First-principles data

Q: What does r2SCAN give for H7 Hf1 Y2 in P-3m1?
A: The enthalpy of formation is -0.6 eV per atom.

Q: What does r2SCAN give for Si3 W1 in Pm-3n?
A: The enthalpy of formation is 0.2 eV per atom.

Q: What does PET-MAD, harmonic, on a structure that the potential relaxed and DFT didn't give for Cd2 O5 Zn3 in Cmc21?
A: The frequency of the softest zone-centre optic mode with a machine-learning interatomic potential (negative when imaginary) is 11 1/cm, the highest Γ-point phonon frequency without LO-TO splitting (machine-learning potential) is 580 1/cm, the MLIP-predicted frequency of the softest cell-doubling mode (negative for an unstable mode) is 6 1/cm, the largest imaginary phonon frequency from a machine-learning potential (given as negative, 0 if none) is 0 1/cm, the MLIP maximum phonon frequency is 580 1/cm and the average phonon frequency from a machine-learning interatomic potential is 282 1/cm.

Q: What does r2SCAN+rVV10 give for As4 Hf1 Ni4 in P-6m2?
A: The enthalpy of formation is -0.4 eV per atom.

Task: estimate the r2SCAN result for H13 Sr2 Th4 in Pmmm.
Answer: enthalpy of formation -0.6 eV per atom

Task: estimate the r2SCAN result for Ca4AuSb3 in Fdd2.
Answer: enthalpy of formation -1.1 eV per atom

Task: estimate the r2SCAN result for Ca2 Rh1 Si1 in P21/m.
Answer: maximum local magnetic moment 0.11 μB, magnetisation μ0M 0.00 T and abs((N_↑ − N_↓)/(N_↑ + N_↓)) at EF 0.00 %

Q: What does HSE06 give for Cs2UO4 in I4/mmm?
A: The calculated minimum direct band gap is 3.89 eV, the ρ_calc is 6.43 g/cm^3 and the signed distance to the hull of all other phases (positive above) is -78 meV atom⁻¹.
When it is measured, the density is 6.6 g/cm³ (tetragonal, 298 K).

Q: What does r2SCAN+U give for Fe1 K1 O4 Si1 in P21/c?
A: The volume is 15 A^3/atom.

Task: estimate the r2SCAN+rVV10 result for Bi2 Zn1 Zr1 in C2/m.
Answer: volume 24 A^3/atom

Q: What does r2SCAN give for Co1 Mo1 Pt2 in I4/mmm?
A: The calculated bandgap energy is 0.0 eV.

Q: What does r2SCAN+U give for copper(II) gallate in I41/amd?
A: The volume is 10 A^3/atom.

Task: estimate the r2SCAN+U+rVV10 result for F2 Ni14 O13 in Immm.
Answer: ρ_calc 6.52 g/cm^3 and signed distance to the hull of all other phases (positive above) 28 meV atom⁻¹

Q: What does rev-vdW-DF2 give for beryllium bromide in Pca21?
A: The calculated minimum direct band gap is 4.43 eV.

Task: estimate the r2SCAN result for B1 Mn5 Si3 in P63/mcm.
Answer: net spin moment 1.4 Bohr magnetons per atom

Task: estimate the r2SCAN result for Ge2 Hf1 N5 Y1 in C2/m.
Answer: ρ_calc 6.00 g/cm^3, signed distance to the hull of all other phases (positive above) 79 meV atom⁻¹ and cohesive energy of the solid 5.62 eV per atom